We ran SevenNet-l3i5 (machine-learned potential) on K2SrCdBiSb (No. 24) and found that its G_VRH is 6.92 GPa, its E_VRH is 18.11 GPa, its Hill-averaged Poisson ratio is 0.309, its polycrystalline P-wave velocity is 2.380 km/s, its polycrystalline shear wave velocity is 1.251 km/s and its Debye temperature (elastic) is 123.8 K.
We ran GGA-PBEsol on Mg3HfTi2Ir3Al3 (No. 44) and found that its G_VRH is 73.53 GPa, its E_VRH is 190.8 GPa, its highest phonon frequency at q = 0 for the cell used in the calculation is 399.5 cm-1, its enthalpy of mixing ΔH_mix from the F-43m end members MgTiIrAl and MgHfIrAl is 2.642 meV per atom, its Hill-averaged Poisson ratio is 0.297 and its polycrystalline P-wave velocity is 5.295 km/s.
When Na2LiAgBe4Sb4 (C2/m) is calculated with PET-OMat-S (machine-learned potential), the G_VRH is 12.80 GPa, the E_VRH is 34.37 GPa, the highest phonon frequency at q = 0 for the cell used in the calculation is 461.3 cm-1, the Hill-averaged Poisson ratio is 0.343, the polycrystalline P-wave velocity is 3.419 km/s and the polycrystalline shear wave velocity is 1.671 km/s.
When the Sc-Pt-Zn compound ScPt2Zn (No. 123) is calculated with PET-OMAD-S (machine-learned potential), the G_VRH is 45.79 GPa, the E_VRH is 125.2 GPa, the elastic stiffness coefficient c11 is 184.3 GPa, the elastic stiffness coefficient c12 is 167.5 GPa, the elastic stiffness coefficient c13 is 104.0 GPa and the elastic stiffness coefficient c33 is 303.9 GPa.
We ran GGA-PBEsol on In3Al2Ga2SbAs6 (No. 8) and found that its G_VRH is 31.89 GPa, its E_VRH is 81.25 GPa, its highest phonon frequency at q = 0 for the cell used in the calculation is 338.8 cm-1, its enthalpy of mixing ΔH_mix from the Cm end members In3Ga4SbAs6 and In3Al4SbAs6 is -1.169 meV per atom, its Hill-averaged Poisson ratio is 0.274 and its empirical Vickers hardness estimate is 4.815 GPa.
When Cu3In2 (P-3m1) is calculated with MACE-MPA-0 (machine-learned potential), the G_VRH is 13.66 GPa, the E_VRH is 38.78 GPa, the elastic stiffness coefficient c11 is 106.0 GPa, the elastic stiffness coefficient c12 is 78.08 GPa, the elastic stiffness coefficient c13 is 56.39 GPa and the elastic stiffness coefficient c33 is 130.2 GPa.
We ran GGA-PBEsol on Ga2Al3P3Bi2 (No. 44) and found that its G_VRH is 34.94 GPa, its E_VRH is 88.56 GPa, its Hill-averaged Poisson ratio is 0.268, its polycrystalline P-wave velocity is 4.686 km/s, its polycrystalline shear wave velocity is 2.640 km/s and its Debye temperature (elastic) is 302.2 K.
When PbScO2F (No. 11) is calculated with SevenNet-0 (machine-learned potential), the G_VRH is 19.87 GPa, the E_VRH is 49.18 GPa, the Hill-averaged Poisson ratio is 0.238, the polycrystalline P-wave velocity is 3.079 km/s, the polycrystalline shear wave velocity is 1.806 km/s and the Debye temperature (elastic) is 234.0 K.
When ReRh2 (Immm) is calculated with PET-OMat-S (machine-learned potential), the G_VRH is 153.9 GPa, the E_VRH is 391.2 GPa, the Hill-averaged Poisson ratio is 0.271, the polycrystalline P-wave velocity is 5.670 km/s, the polycrystalline shear wave velocity is 3.178 km/s and the Debye temperature (elastic) is 434.4 K.
When InAl4NAs4 (No. 160) is calculated with PET-MAD-S 1.6 (machine-learned potential), the G_VRH is 40.87 GPa, the E_VRH is 103.9 GPa, the elastic stiffness coefficient c11 is 138.3 GPa, the elastic stiffness coefficient c12 is 46.10 GPa, the elastic stiffness coefficient c13 is 39.05 GPa and the elastic stiffness coefficient c33 is 155.7 GPa.
When Li4CdN2 (R-3m) is calculated with SevenNet-0 (machine-learned potential), the G_VRH is 36.80 GPa, the E_VRH is 92.20 GPa, the elastic stiffness coefficient c11 is 101.4 GPa, the elastic stiffness coefficient c12 is 30.73 GPa, the elastic stiffness coefficient c13 is 30.48 GPa and the elastic stiffness coefficient c33 is 194.7 GPa.
When ordered InSbSe0.5S0.5Te2 (No. 8) is calculated with PET-MAD-S 1.6+D3(BJ) (machine-learned potential), the G_VRH is 15.12 GPa, the E_VRH is 38.57 GPa, the highest phonon frequency at q = 0 for the cell used in the calculation is 215.7 cm-1, the enthalpy of mixing ΔH_mix from the C2/m end members InSbSeTe2 and InSbSTe2 is 3.014 meV per atom and the Hill-averaged Poisson ratio is 0.276.
We ran PET-OMAD-S (machine-learned potential) on ordered Hf0.5Ti0.5C (No. 123) and found that its G_VRH is 159.7 GPa, its E_VRH is 394.5 GPa, its elastic stiffness coefficient c11 is 456.1 GPa, its elastic stiffness coefficient c12 is 183.9 GPa, its elastic stiffness coefficient c13 is 105.0 GPa and its elastic stiffness coefficient c33 is 532.5 GPa.
When the Pt-Mg-Ga compound Pt2MgGa (No. 123) is calculated with PET-OMAD-S (machine-learned potential), the G_VRH is 55.45 GPa, the E_VRH is 147.9 GPa, the elastic stiffness coefficient c11 is 223.0 GPa, the elastic stiffness coefficient c12 is 95.69 GPa, the elastic stiffness coefficient c13 is 124.8 GPa and the elastic stiffness coefficient c33 is 196.7 GPa.
When Rb6OTe2 (No. 225) is calculated with MACE-MPA-0 (machine-learned potential), the G_VRH is 7.87 GPa, the E_VRH is 19.18 GPa, the elastic stiffness coefficient c11 is 23.82 GPa, the elastic stiffness coefficient c12 is 5.10 GPa, the elastic stiffness coefficient c44 is 7.01 GPa and the Hill-averaged Poisson ratio is 0.218.
When In4Sn3Pb (C222) is calculated with MACE-MPA-0 (machine-learned potential), the G_VRH is 5.42 GPa, the E_VRH is 15.50 GPa, the highest phonon frequency at q = 0 for the cell used in the calculation is 96.43 cm-1, the enthalpy of mixing ΔH_mix from the I41/amd end members InSn and InPb is 2.052 meV per atom, the Hill-averaged Poisson ratio is 0.430 and the polycrystalline P-wave velocity is 2.421 km/s.
When half-Heusler LiAlGe is calculated with AM05, the G_VRH is 53.39 GPa, the E_VRH is 123.8 GPa, the elastic stiffness coefficient c11 is 122.8 GPa, the elastic stiffness coefficient c12 is 29.33 GPa, the elastic stiffness coefficient c44 is 58.33 GPa and the Hill-averaged Poisson ratio is 0.159.
When Pb3GeSe4 (No. 166) is calculated with GGA-PBEsol, the G_VRH is 32.62 GPa, the E_VRH is 81.93 GPa, the elastic stiffness coefficient c11 is 95.93 GPa, the elastic stiffness coefficient c12 is 25.70 GPa, the elastic stiffness coefficient c13 is 44.02 GPa and the elastic stiffness coefficient c33 is 84.16 GPa.
We ran MACE-MPA-0 (machine-learned potential) on the magnesium lead tin selenide MgPb2SnSe4 (No. 10) and found that its G_VRH is 20.35 GPa, its E_VRH is 53.59 GPa, its highest phonon frequency at q = 0 for the cell used in the calculation is 173.0 cm-1, its Hill-averaged Poisson ratio is 0.316, its polycrystalline P-wave velocity is 3.381 km/s and its polycrystalline shear wave velocity is 1.752 km/s.
We ran MACE-MPA-0 (machine-learned potential) on the Rh-Ag compound RhAg4 (No. 87) and found that its G_VRH is 36.63 GPa, its E_VRH is 98.16 GPa, its elastic stiffness coefficient c11 is 141.7 GPa, its elastic stiffness coefficient c12 is 75.74 GPa, its elastic stiffness coefficient c13 is 87.65 GPa and its elastic stiffness coefficient c33 is 133.2 GPa.
When the K-Sr-Mg-Bi compound K2SrMgBi2 (No. 115) is calculated with GGA-PBEsol, the G_VRH is 9.82 GPa, the E_VRH is 25.02 GPa, the elastic stiffness coefficient c11 is 35.60 GPa, the elastic stiffness coefficient c12 is 9.25 GPa and the elastic stiffness coefficient c13 is 11.37 GPa.
We ran PET-MAD-S 1.6 (machine-learned potential) on Zn4SiGe3N8 (P1) and found that its G_VRH is 107.7 GPa, its E_VRH is 270.5 GPa, its highest phonon frequency at q = 0 for the cell used in the calculation is 834.2 cm-1, its enthalpy of mixing ΔH_mix from the Pna21 end members ZnSiN2 and ZnGeN2 is 4.742 meV per atom, its Hill-averaged Poisson ratio is 0.256 and its polycrystalline P-wave velocity is 7.520 km/s.
When the Ti-Ni-Ag-Pd compound Ti8Ni2AgPd (No. 139) is calculated with MACE-MPA-0 (machine-learned potential), the G_VRH is 49.78 GPa, the E_VRH is 133.5 GPa, the highest phonon frequency at q = 0 for the cell used in the calculation is 299.4 cm-1, the enthalpy of mixing ΔH_mix from the P4/mmm end members Ti4NiPd and Ti4NiAg is 6.482 meV per atom, the Hill-averaged Poisson ratio is 0.341 and the polycrystalline P-wave velocity is 5.711 km/s.
We ran GGA-PBEsol on Ga2Al2P3Sb (R3m) and found that its G_VRH is 39.42 GPa, its E_VRH is 100.1 GPa, its elastic stiffness coefficient c11 is 127.3 GPa, its elastic stiffness coefficient c12 is 45.64 GPa, its elastic stiffness coefficient c13 is 38.77 GPa and its elastic stiffness coefficient c33 is 150.2 GPa.